PET-OMat-S (machine-learned potential) run on Fe2RhNi9 [P4/mmm], neutral Rh vacancy, 48-atom cell, from the pure elements finished: defect formation enthalpy ΔHf = 1.08 eV
r2SCAN run on YCuSi3 [P2/m], (100) surface, 7.9 Å film finished: ⟨dNN⟩ = 2.433 Å, slab thickness between the outermost nuclei = 7.423 Å, minimum atomic pair distance r_min = 2.294 Å